1. α-Al2O3 (R-3c), Cd substitutional on Al, charge +1, spin 1, about C3 symmetry, nucleus: Al with 6 O at 1.84 to 2.01 Å, 2.01 Å from the atom with the most spin: HSE06 (remark: the isotropic part lacks core polarization) isotropic ²⁷Al hyperfine coupling a -6.15 MHz, axial ²⁷Al hyperfine coupling b (A∥ = a + 2b) 0.17 MHz
2. AlN, complex formed by a S substitutional on N and a N-site vacancy, charge +1, spin 1/2, about C1 symmetry, nucleus: Al with 3 N at 1.87 to 1.91 Å, 3.11 Å from the atom with the most spin: PBEsol on HSE06 geometries (remark: the isotropic part lacks core polarization) isotropic ²⁷Al hyperfine coupling a 177 MHz, axial ²⁷Al hyperfine coupling b (A∥ = a + 2b) 11.5 MHz